Computed values

According to N12, neutral interstitial oxygen (Oᵢ) in ordered Ag₃Ga₀.₅Al₀.₅ in No. 123 (32-atom supercell, referenced to the pure elements) (remark: doubtful: it includes the strain energy of another functional's geometry) has a formation enthalpy of -1.30 eV.